Simulation summary

We ran r2SCAN on Y2Au3Zn4Ga [P-4m2] and found that its per-atom electron population of the occupied Ga(4s) states is 1.4, its mean energy of the filled gallium 4s states measured from the Fermi level is -6.58 eV, its per-atom electron population of the occupied Ga(4p) states is 3.0 and its mean energy of the filled gallium 4p states measured from the Fermi level is -3.22 eV.
When hexagonal YNiAs [P$\bar{6}$m2] is calculated with r2SCAN, the mean net atomic charge of Y from Bader analysis is 1.77 e, the mean net atomic charge of Ni from Bader analysis is -0.59 e and the mean net atomic charge of As from Bader analysis is -1.18 e.
When hexagonal ScI$_2$ [P6$_3$mc] is calculated with r²SCAN+rVV10, the real part of the dielectric function at 633 nm is 2.9 and the imaginary part of the dielectric function at 633 nm is 0.39.
We ran HSE06 on tetragonal Ba$_4$Am$_3$O$_{10}$ [I4/mmm] and found that its calculated smallest direct band-gap energy E$_g$,dir is 0.41 eV.
When orthorhombic CaScIn [Pnma] is calculated with r2SCAN, the nearest-neighbour bond length d(Sc–In) is 2.96 Å and the nearest-neighbour bond length d(Ca–In) is 3.27 Å.
When Sr2ScReO6 [P21/c] is calculated with r2SCAN, the mean net atomic charge of Sr from Bader analysis is 1.63 e, the mean net atomic charge of Sc from Bader analysis is 2.07 e, the mean net atomic charge of Re from Bader analysis is 2.57 e and the mean net atomic charge of O from Bader analysis is -1.31 e.
We ran r²SCAN shifted to the HSE06 gap on Ce1 Ge2 O6 [C2/c, monoclinic] and found that its long-wavelength limit of the optical refractive index n$_∞$ is 1.81, its optical permittivity ε$_{opt}$ is 3.27, its real part of the complex refractive index at 589 nm is 1.85, its Δn(λ → ∞) is 0.089, its optical anisotropy Δn (589 nm) is 0.102 and its ν$_d$ is 24.
We ran r²SCAN+rVV10 on monoclinic La$_6$Bi$_2$As$_3$Te [C2/m] and found that its density of states at the Fermi level with spin-orbit coupling is 0.24 per eV per atom.
We ran r2SCAN on hexagonal Mg$_3$Pd$_2$PtGa$_3$ [P$\bar{6}$2m] and found that its average Bader volume of Mg is 6.2 Å3, its average Bader volume of Pd is 28.4 Å3, its average Bader volume of Pt is 26.7 Å3 and its average Bader volume of Ga is 16.8 Å3.
We ran r²SCAN+U on CaFe2O(BO3)2 [R32] and found that its Pugh's ductility index (B/G) is 3.72, its longitudinal sound velocity is 6.54 km/s, its transverse sound velocity is 2.91 km/s, its Debye-averaged speed of sound is 3.28 km/s, its θ$_{Debye}$ is 403 K and its minimum lattice thermal conductivity is 1.2 W m⁻¹ K⁻¹.
We ran r2SCAN on hexagonal CaNi$_3$Ge$_2$ [P6/mmm] and found that its electric field gradient V$_{zz}$ at Ca is 0.88 ×10²¹ V/m², its η of the EFG at Ca is 0.00, its absolute value of eQV_zz/h at the calcium nucleus is 0.866 MHz, its Ca NQR frequency ν$_{NQR}$ (highest line) is 0.185 MHz, its electric field gradient V$_{zz}$ at Ni is -2.57 ×10²¹ V/m² and its η of the EFG at Ni is 0.01.
When alpha-CoV2O6 [C2/m] is calculated with r²SCAN+U, the energy separation to the next valence band of the same spin is 0.06 eV.
When orthorhombic C$_2$PN$_3$Cl$_4$ [Cmcm] is calculated with r²SCAN+rVV10, the modulus of rigidity (G) is 5.2 GPa, the Young modulus is 13.7 GPa, the Poisson ratio (ν) is 0.32, the ρ$_{calc}$ is 2.09 g/cm^3, the modulus of hydrostatic compression is 12.3 GPa and the elastic anisotropy (universal index) is 4.2.
We ran r2SCAN on tetragonal Ta$_4$Nb$_5$V [P4/mmm] and found that its volume is 17.7 Å3/atom.
When monoclinic Cs$_3$LaNp$_2$Se$_6$ [C2/m] is calculated with r²SCAN+rVV10, the effective mass of holes in the a direction is 0.93 m₀, the m$_h$* along b is 0.94 m₀ and the effective mass of holes along c* is 11 m₀.
When tetragonal La$_{12}$YAl$_3$ [P4/mmm] is calculated with r2SCAN, the nearest-neighbour La–La distance is 3.52 Å, the nearest-neighbour bond length d(La–Al) is 3.53 Å and the nearest-neighbour bond length d(La–Y) is 3.55 Å.
When YZr2Rh3 [P4/mmm] is calculated with r2SCAN, the volume is 18.6 Å3/atom.
We ran r²SCAN+rVV10 on Ba2PdAgSb2 [P-6m2] and found that its calculated band gap with SOC is 0.00 eV.
When Ni15O16 [R-3m] is calculated with r²SCAN+U, the hole effective mass in the ab plane is 1.3 m₀ and the hole effective mass along the c axis is 1.9 m₀.
When hexagonal K$_3$As [P6$_3$/mmc] is calculated with r²SCAN+SOC, the spin-splitting energy ΔE (VB) is 0.00 meV, the valence-band linear Rashba/Dresselhaus spin-splitting coefficient is 0.00 eV Å, the SOC-induced conduction-band spin splitting is 0.00 meV and the conduction band spin splitting parameter α$_c$ is 0.00 eV Å.
When orthorhombic Sr$_3$Ir$_2$Ga$_2$ [Pbcm] is calculated with r2SCAN, the Sr 4d contribution to N(E$_F$) in states per eV per Sr atom is 0.23, the Ir 5d contribution to N(E$_F$) in states per eV per Ir atom is 0.31, the Ga 4s contribution to N(E$_F$) in states per eV per Ga atom is 0.024 and the Ga 4p contribution to N(E$_F$) in states per eV per Ga atom is 0.49.
We ran r²SCAN+SOC on tetragonal RbAlF$_4$ [P4/mmm] and found that its spin-splitting energy ΔE (VB) is 0.00 meV, its valence-band linear Rashba/Dresselhaus spin-splitting coefficient is 0.00 eV Å, its SOC-induced conduction-band spin splitting is 0.00 meV and its conduction band spin splitting parameter α$_c$ is 0.00 eV Å.
We ran r2SCAN on triclinic Co$_2$Ni$_4$Rh$_3$ [P$\bar{1}$] and found that its average Bader volume of Co is 10.4 Å3, its average Bader volume of Ni is 10.7 Å3 and its average Bader volume of Rh is 14.5 Å3.
When zircon-type TbPO$_4$ is calculated with r2SCAN, the m$_e$* is 1.70 m₀.
We ran r²SCAN+rVV10 on triclinic PoSe [P1] and found that its nearest-neighbour Se–Se distance is 2.42 Å and its nearest-neighbour bond length d(Po–Se) is 2.78 Å.
We ran r²SCAN+SOC on trigonal CsAgSeBr$_6$ [P312] and found that its spin-splitting energy ΔE (VB) is 66 meV and its SOC-induced conduction-band spin splitting is 150 meV.
When orthorhombic Fr$_4$BrCl$_3$ [Cmmm] is calculated with r²SCAN+rVV10, the m$_e$* is 0.36 m₀.
We ran r²SCAN+U on monoclinic Ba$_2$CoTiO$_6$ [C2/m] and found that its per-atom electron population of the occupied O(2p) states is 5.1 and its centre of gravity of the occupied O 2p states with respect to the top of the valence band is -2.03 eV.
When tetragonal HfNb$_2$Mo$_3$ [P4/mmm] is calculated with r2SCAN, the volume-normalized absorption cross section of a small nanosphere in water (400–700 nm) is 13 μm²/μm³ and the volume-normalized absorption cross section of a small nanosphere in water (700–1350 nm) is 3.7 μm²/μm³.
When rhombohedral Y$_3$RuO$_6$ [R$\bar{3}$] is calculated with r2SCAN, the effective valence band density of states (300 K) is 4.6e+20 cm^-3, the energy separation to the next valence band of the same spin is 0.24 eV and the absolute energy difference between the majority- and minority-spin VBMs is 0.32 eV.
When orthorhombic BaCaPt$_2$Sn$_4$ [Amm2] is calculated with r2SCAN, the Ba 5d contribution to N(E$_F$) in states per eV per Ba atom is 0.33, the Ca 3d contribution to N(E$_F$) in states per eV per Ca atom is 0.23, the Pt 5d contribution to N(E$_F$) in states per eV per Pt atom is 0.19, the Sn 5s contribution to N(E$_F$) in states per eV per Sn atom is 0.056 and the Sn 5p contribution to N(E$_F$) in states per eV per Sn atom is 0.33.
We ran r2SCAN on Ca5AuIn4 [P4/mmm] and found that its bare Drude plasma energy is 5.66 eV, its minimum Drude plasma frequency over polarization directions is 5.15 eV, its first (lowest) plasmon energy is 10.72 eV, its negative of the ratio of the real to the imaginary part of the permittivity at 633 nm is 0.92, its solar absorptance of an opaque sample is 31 % and its luminous transmittance of a 10 nm thick film is 42 %.